Computed values

Compound	Symmetry	Theory	Calculated band-gap energy [eV]
rhombohedral Pb2PtTeO6	R3	r2SCAN+rVV10	0.33